Calculated properties

| compound | case | theory | remark | surface stress perpendicular to the cell's 5.22 Å edge (positive if tensile) [N/m] | magnitude of the shear surface stress along the cell's 5.22 Å edge [N/m] |
|---|---|---|---|---|---|
| unsupported (011) nanosheet comprising 8 cationic layers of orthorhombic Pca21-HfO2 | polar axis c, with 4 H2O taken up on each face and 1 × (H⁺ taken off on the positive face and H⁺ added on the negative face) per 37 Å² cell | r2SCAN+rVV10 | not checked against measurements | 0.91 | 0.14 |